Calculated properties

compound; symmetry; theory; mean distance from Zn to its 4 nearest neighbours [Å]
ordered Mg0.5Zn0.5S; Cm, No. 8; GGA-PBEsol; 2.335